crystal  symmetry  case  theory  energy of substitution [eV]
La2Pd4Sn3Ge  C222  Zn substituting for Sn (4-fold site), 1 in 9  DFT-HSE06  0.24